Calculated properties

formula, symmetry, system, functional, result
monoclinic AgZnBi, C2/m, "neutral antisite silver on the bismuth sublattice, 24-atom supercell", r²SCAN, density of states within about 0.4 eV of the Fermi level 0.300 states/eV per atom
hexagonal ZrNbAlC, P6₃mc, "tantalum replacing niobium, on 1 of 8 sublattice sites", PBEsol, density of states within about 0.4 eV of the Fermi level 0.351 states/eV per atom
trigonal WSi₄C₅, P3m1, "germanium replacing silicon (site 2 of 4), on 1 of 16 sublattice sites", r²SCAN, density of states within about 0.4 eV of the Fermi level 0.186 states/eV per atom
orthorhombic Sr₂MgAu₃Al₄, C222, "lead replacing aluminum (site 1 of 3), on 1 of 12 sublattice sites", r²SCAN-L, density of states within about 0.4 eV of the Fermi level 0.475 states/eV per atom
tetragonal Y₂TaPd₉, P4/mmm, "neutral vacancy on the yttrium sublattice, 24-atom supercell", OFR2, density of states within about 0.4 eV of the Fermi level 0.552 states/eV per atom
triclinic W₂Mo₁₃, P1̄, -, r²SCAN+SOC, density of states within about 0.4 eV of the Fermi level 0.573 states/eV per atom
Ti2Pt3Ni3, Pmmm, "neutral Ti-on-Pt antisite (next to 6 Ni, 2 Pt and 4 Ti), 32-atom cell", PBEsol, density of states within about 0.4 eV of the Fermi level 0.574 states/eV per atom; spin polarisation near the Fermi level 1.72 %; net spin moment of the cell 1.24 μB; largest spin moment on one atom 0.456 μB
hexagonal SrCu, P6₃/mmc, "palladium replacing copper (site 2 of 2), on 1 of 16 sublattice sites", rev-vdW-DF2, density of states within about 0.4 eV of the Fermi level 0.579 states/eV per atom
rhombohedral AgZn₂Ga, R3m, "indium replacing zinc (site 1 of 2), x_In = 12.5%", LDA, density of states within about 0.4 eV of the Fermi level 0.311 states/eV per atom
RhCoAl2, Fm-3m, "Ru substituting for Co, 1 in 8", r²SCAN, density of states within about 0.4 eV of the Fermi level 0.301 states/eV per atom
orthorhombic TaW₂Al, Immm, -, vdW-DF2, density of states within about 0.4 eV of the Fermi level 0.922 states/eV per atom
rhombohedral SrIr₂Zn, R3̄m, "iron replacing iridium, on 1 of 16 sublattice sites", HSEsol, density of states within about 0.4 eV of the Fermi level 0.378 states/eV per atom; spin polarisation near the Fermi level 4.87 %; net spin moment of the cell 1.539 μB; largest spin moment on one atom 3.074 μB